DFT results

Formula; Space group; Case; Theory; Remark; Activation energy of diffusion at a fixed vacancy concentration [eV]
cubic trimolybdenum silicide; Pm-3n, no. 223; aluminum diffusion by exchange with a vacancy, on the Mo sublattice, in a pair with one Mo vacancy; PBEsol on r2SCAN geometries; "the same calculation in r2SCAN missed its lab check; an upper bound"; 2.12
MoC; P-6m2; Mn migration by the vacancy mechanism, on Mo's site, paired with a vacancy of Mo; optB86b-vdW on r2SCAN geometries; the same calculation in r2SCAN missed its lab check; 3.08
hexagonal tungsten carbide; P-6m2, no. 187; tantalum diffusion by exchange with a vacancy, on the W sublattice, in a pair with one W vacancy; r2SCAN meta-GGA; this method missed its lab check; 3.68
hexagonal Ti2AlC; P63/mmc, no. 194; potassium diffusion by exchange with a vacancy, on the Al sublattice, in a pair with one Al vacancy; r2SCAN meta-GGA; "this method missed its lab check; a structure wasn't relaxed in its final electronic state"; 0.49
orthorhombic rhodium silicide; Pnma, no. 62; cadmium diffusion by exchange with a vacancy, substitutional on the Si site, paired with a Si vacancy, b < a < c setting; r2SCAN meta-GGA; this method missed its lab check; 0.67
tetragonal dititanium nitride; P42/mnm, no. 136; iron diffusion by exchange with a vacancy, on the Ti sublattice, in a pair with one Ti vacancy; PBEsol on r2SCAN geometries; the same calculation in r2SCAN missed its lab check; 1.87
cubic zirconium mononitride; Fm-3m, no. 225; rhodium diffusion by exchange with a vacancy, on the Zr sublattice, in a pair with one Zr vacancy; RPBE on r2SCAN geometries; the same calculation in r2SCAN missed its lab check; 2.38
cubic nickel monoaluminide; Pm-3m, no. 221; potassium diffusion by exchange with a vacancy, on the Al sublattice, in a pair with one Al vacancy; RPBE on r2SCAN geometries; the same calculation in r2SCAN missed its lab check; 1.29
trigonal tungsten semicarbide; P-31m, no. 162; vanadium diffusion by exchange with a vacancy, on the W sublattice, in a pair with one W vacancy; PBEsol on r2SCAN geometries; the same calculation in r2SCAN missed its lab check; 2.63
hexagonal zirconium diboride; P6/mmm, no. 191; germanium diffusion by exchange with a vacancy, on the Zr sublattice, in a pair with one Zr vacancy; PBEsol on r2SCAN geometries; "the same calculation in r2SCAN missed its lab check; may not be converged with the cell's size"; 3.96
RuTi; Pm-3m; Au migration by the vacancy mechanism, on Ti's site, paired with a vacancy of Ti; optB86b-vdW on r2SCAN geometries; "the same calculation in r2SCAN missed its lab check; may not be converged with the cell's size; an upper bound"; 2.93
cubic hafnium mononitride; Fm-3m, no. 225; antimony diffusion by exchange with a vacancy, on the Hf sublattice, in a pair with one Hf vacancy; PBEsol on r2SCAN geometries; the same calculation in r2SCAN missed its lab check; 4.55